Computed values

| formula | space group | case | method | remark | result |
|---|---|---|---|---|---|
| InAsSe3 | #62 | - | r2SCAN+rVV10 | - | volume 26.1 Å³ per atom |
| Mg2HfZr3N6(1-21) slab | #2 | - | r2SCAN meta-GGA | - | work function 2.20 eV |
| Ba2TlBi2 | #71 | - | a calculation of the electrons' pair interaction (RPA screening on LDA's bands) | - | screened Coulomb repulsion μ 0.43 |
| Ba4Pb3Ti4Nb4O24 | #164 | - | r2SCAN meta-GGA | the magnetic order is undecided | largest atomic moment 0.09 μB; magnetisation 0.00 T; size of the spin polarisation at Fermi level 40 %; lead of parallel spins over the best other order 3 meV per magnetic atom |
| IrV3O9 | C2/c | - | r2SCAN+U+rVV10 | - | net magnetic moment 0.00 μB per atom |
| YTa2C3 | P-3m1 | (01-12) surface | r2SCAN meta-GGA | - | work function 3.36 eV |
| MgZnNI | #61 | temperature: 300 | Boltzmann equation in PET-MAD, on a structure that the potential relaxed and DFT didn't | - | share of the lattice thermal conductivity that is tunnelling between modes at 300 K by the Boltzmann equation in a learned potential 56.12 %; share of the heat-carrying phonons' scattering that is by four-phonon collisions at 300 K by the Boltzmann equation in a learned potential 13.8 %; free path beyond which half of the heat is carried at 300 K by the Boltzmann equation in a learned potential 1.5 nm; lattice thermal conductivity along a at 300 K by the Boltzmann equation in a learned potential 0.82 W/(m K); lattice thermal conductivity along b at 300 K by the Boltzmann equation in a learned potential 0.62 W/(m K); lattice thermal conductivity along c at 300 K by the Boltzmann equation in a learned potential 0.60 W/(m K) |
| Cs2TlAs3P4 | #9 | gap: HSE06, wavelength: 589, thickness: 500 | r2SCAN+rVV10 with independent particles and HSE06's gap, at long wavelengths | - | long-wave refractive index by independent particles 2.64; long-wave birefringence by independent particles 0.197 |
| hexagonal ErGaO3 | - | - | r2SCAN meta-GGA | - | volume 12.0 Å³ per atom |
| Na2MnGeF6 | #146 | - | r2SCAN+U | the magnetic order is undecided | net magnetic moment 0.50 μB per atom |
| Ta3C2N | R-3m | spin-orbit: if heavy | the Boltzmann equation for a metal (r2SCAN, scaled by Ziman's formula, with PBEsol's spin-orbit correction) | - | phonon-limited resistivity at 77 K by Ziman's formula in r2SCAN, with any correction for spin-orbit coupling 7.21 μΩ cm |
| Bi2Ge4Se5S2 | #8 | - | HSE06 hybrid DFT | - | calculated least direct gap 0.76 eV |
| BaLa3LuSi3O13 | P63 | - | r2SCAN meta-GGA | - | volume 13.9 Å³ per atom |
| HfZrCu | C2/m | - | r2SCAN meta-GGA | - | formation energy -0.14 eV per atom |
| YMnCo4 | #216 | - | r2SCAN meta-GGA | - | formation energy -0.12 eV per atom |
| Pd2AgHg(112) slab | #139 | - | DFT (PBEsol) | - | surface energy 1.22 J/m² |